First-principles data

formula	symmetry	functional	strongest IR peak position [cm⁻¹]	intensity of the strongest infrared line [km/mol]	total infrared intensity [km/mol]	highest infrared-active longitudinal optical mode frequency [cm⁻¹]	experiment
Sr3Ta2O8	C2/c	DFT-r2SCAN	286	1309	9467	777	-
CaMn2SnO6	R3	r2SCAN+U and HSE06	464	2691	7660	629	-
AgCuAl2O4	P-6m2	DFT-r2SCAN	493	3276	5353	855	-
ZnS	P3m1	DFT-r2SCAN	274	345	535	343	ZnS (β, F-43m): zone-centre LO phonon = 352 cm⁻¹
Sc4N2S3	C2/m	DFT-r2SCAN	649	3996	11744	795	-
CaCuGe2O6	C2/c	r2SCAN and HSE06	750	1118	5948	873	-
lanthana	R-3c	DFT-r2SCAN	225	2513	4948	546	-
pyrite-type CdS2	-	DFT-r2SCAN	145	366	554	240	-
C7H7ClCoN2O4	C2/c	r2SCAN+rVV10 and HSE06	1629	2658	6285	3273	-
AgV2O6	P-1	r2SCAN and HSE06	723	4769	15028	932	-
YNi(SO4)(OH)3	Pnma	r2SCAN+U and HSE06	1099	980	8830	3641	-
ScAsO3	R3m	DFT-r2SCAN	566	2344	4440	765	-
neodymium(III) perchlorate	P63/m	DFT-r2SCAN	1053	3396	9416	1297	-
Cu2ZnSiTe2S2	Fmm2	DFT-r2SCAN	417	611	1981	444	-
Mg31ZnO32	Pm-3m	DFT-r2SCAN	396	34920	38108	715	-
tetragonal lanthanum oxyfluoride	-	DFT-r2SCAN	285	1173	1855	544	-